First-principles data

HSE gives a (10-11) slab of GeMn3 (P63/mmc) (12.0 Å film) (remark: doubtful) a work function Φ of 3.93 eV.

HSE12s+SOC predicts that a (11-20) slab of F6HgLiRb (P312) (5.4 Å film) (remark: doubtful: it includes the strain energy of another functional's geometry) has a γ_surf of 0.10 J m⁻².

r²SCAN predicts that a neutral vacancy on the tantalum sublattice (next to 12 Fe, 1 Ga and 3 Nb) in Fe8GaNbTa2 (P3m1) (36-atom cell) (remark: doubtful: the result may have an error that comes from the set-up or the analysis) has a cell spin magnetic moment of 9.753 μB.

r²SCAN gives a (11-20) slab of Al2CoTi (R3m) (5.7 Å film) a DOS within ~0.2 eV of EF of 0.887 states/eV per atom.

HSE gives a (0 1 0) slab of Mo2NiW3 (Amm2) (4.8 Å film) a DOS within ~0.2 eV of EF of 0.754 states/eV per atom.

MACE-MPA-0 (machine-learned potential) gives Ti4Ag2Al9Fe (Cmmm) (middle pair) a pair association energy (negative favors association) of -0.090 eV.

GGA-PBEsol gives CHf4N3 (P-3m1) a softest optical mode frequency at q = 0 (negative if unstable) of 84.68 cm^-1.

rVV10 gives Nb2PtS4Se2 (C2/m) (remark: without LO-TO splitting) a highest Γ-point phonon frequency of 358 cm^-1.

optB86b-vdW gives a (0 1 0) slab of As2AuIn (C2/m) (7.4 Å film) a work function Φ of 4.68 eV.

HSE gives Cu3SbTe4 (Pmn21) a calculated energy band gap of 0.00 eV.

HSE gives a titanium-for-scandium substitution (next to 6 Cl) in BCl12Sc7 (R-3) (1 in 14) a maximum atom-resolved spin moment of 1.588 μB.

LDA gives a (1 0 0) slab of baryte (BaO4S) (8.8 Å film) an ionization potential (IP) of 6.24 eV.